Computed values

compound, symmetry, case, functional, result
AuTa2, No. 139, -, r²SCAN, colour CIELAB (L*) 79; colour CIELAB (a*) 2; colour CIELAB (b*) -2; colour CIELAB (C*) 3
caesium thorate (Cs2ThO3), No. 12, -, r2SCAN shifted to the HSE06 gap, refractive index at 589 nm (nearly perpendicular to the ab plane) 1.89; refractive index at 589 nm (at 3° from a) 1.91; refractive index at 589 nm (along b) 1.92
AlGa4Pd3La2, No. 115, -, r²SCAN, bulk modulus 101 GPa
RuPuPbO6, No. 163, -, r²SCAN, formation energy -1.86 eV/atom
Ho(CH3ON)2(HCO2)3, C2, -, r²SCAN, formation energy -1.07 eV/atom
La2IrAg, Pnma, 193Ir Mössbauer spectrum, r²SCAN, isomer shift against Ir metal (Ir) 2.97 mm/s
Ba6Rh2Au, C2/m, -, r²SCAN, "electrons per atom (filled shells, Ba 5p) 6.0; band centre from the Fermi level (filled shells, Ba 5p) -14.07 eV; electrons per atom (filled shells, Rh 4d) 9.1; band centre from the Fermi level (filled shells, Rh 4d) -1.86 eV; electrons per atom (filled shells, Au 5d) 9.9; band centre from the Fermi level (filled shells, Au 5d) -4.38 eV"
TlCsI2, No. 123, -, r2SCAN+rVV10, energy above hull 20 meV/atom; cohesive energy 2.75 eV/atom; density 5.93 g/cm³; formation energy with spin-orbit coupling -1.192 eV/atom
AlCoLa3, No. 12, -, r²SCAN, nearest neighbours (La–Co) 2.36 Å; nearest neighbours (Al–Al) 2.63 Å; nearest neighbours (La–Al) 3.26 Å
Bi2NiHf6, No. 189, -, r²SCAN, mean Bader charge (Hf) 0.91 e; mean Bader charge (Ni) -2.11 e; mean Bader charge (Bi) -1.66 e
Ni2Ga, P63/mmc, -, r²SCAN, formation energy -0.30 eV/atom
CsCmPo2, R-3m, -, r2SCAN+rVV10, "electrons per atom (filled shells, Po 6p) 4.7; band centre from the valence band top (filled shells, Po 6p) -1.56 eV"
SnCuGdSe2S, No. 63, -, r²SCAN, "band centre from the valence band top (filled shells, Sn 5s) -5.94 eV; electrons per atom (filled shells, Sn 5p) 1.5; electrons per atom (filled shells, Se 4p) 4.6; band centre from the valence band top (filled shells, Se 4p) -2.74 eV; electrons per atom (filled shells, S 3p) 4.8; band centre from the valence band top (filled shells, S 3p) -3.31 eV"
InScBa2O6, No. 225, -, r²SCAN, bulk modulus 120 GPa
Bi2In2Cs, No. 139, -, r2SCAN+rVV10, calculated band gap 0.00 eV
Sn2Ga7In, No. 65, -, r²SCAN, "electrons per atom (filled shells, Ga 4p) 1.9; band centre from the Fermi level (filled shells, Ga 4p) -4.02 eV; electrons per atom (filled shells, Sn 5s) 1.5; band centre from the Fermi level (filled shells, Sn 5s) -6.44 eV; electrons per atom (filled shells, Sn 5p) 2.2; band centre from the Fermi level (filled shells, Sn 5p) -3.06 eV"
Ba3NCl3, C2/m, -, r2SCAN+rVV10 shifted to the HSE06 gap, refractive index at 589 nm (at 36° from c) 1.86; refractive index at 589 nm (at 47° from a) 1.96; refractive index at 589 nm (along b) 2.04
CH3KO4S, No. 14, -, HSE06, calculated band gap 7.69 eV
Sr2NF, R-3m, -, r²SCAN, energy above hull 0.0 meV/atom; cohesive energy 4.39 eV/atom; density 4.59 g/cm³
La3InTe2, Immm, -, r2SCAN+rVV10, calculated band gap 0.00 eV
GaCuIrBa, No. 160, -, r²SCAN, nearest neighbours (Ir–Ga) 2.52 Å; nearest neighbours (Cu–Ga) 2.56 Å; nearest neighbours (Ba–Cu) 3.06 Å
Hf4C2BiTe, No. 187, -, r²SCAN, unscreened plasma energy of free electrons 4.49 eV; least unscreened plasma energy over polarisations 3.00 eV; lowest plasmon 18.87 eV; plasmonic quality −ε1/ε2 at 633 nm 0.06; sunlight absorbed by an opaque piece 44 %; daylight through a 10 nm film 32 %
SnPtGd, No. 62, -, r²SCAN, "electrons per atom (filled shells, Sn 5s) 1.3; band centre from the Fermi level (filled shells, Sn 5s) -7.95 eV; electrons per atom (filled shells, Sn 5p) 2.9; band centre from the Fermi level (filled shells, Sn 5p) -3.04 eV"
thallic bromide (TlBr3), No. 148, -, r2SCAN+rVV10, "electrons per atom (filled shells, Tl 6s) 1.1; band centre from the valence band top (filled shells, Tl 6s) -5.36 eV; electrons per atom (filled shells, Tl 6p) 1.4; electrons per atom (filled shells, Br 4p) 5.2; band centre from the valence band top (filled shells, Br 4p) -1.14 eV"